r2SCAN run on Ge at a Σ = 11 (113)[1-10] symmetric tilt GB in body-centred cubic Mo, Mo substitutional site, 1.1 Å off the boundary plane, 1 solute/0.99 nm² (remark: this method missed its lab check) finished: segregation energy ΔE_seg from a bulk Mo substitutional site (negative if bound) = -0.58 eV